DFT results

Calculations on Al substituting for Cd (3-fold site) in Cd3Tl2Sb3 in P-1 (1 in 12) with TM yield a computed gap between filled and empty levels of 0.000 eV.